{"formula": "RhLa3Ge2", "sg": "Pnma", "xc": "r2SCAN meta-GGA", "ρλ product along the least favorable axis [×10⁻¹⁶ Ω m²]": 225}
{"formula": "Zr4PN2S", "sg": "P-6m2", "xc": "r2SCAN meta-GGA", "ρλ product along the least favorable axis [×10⁻¹⁶ Ω m²]": 24.3}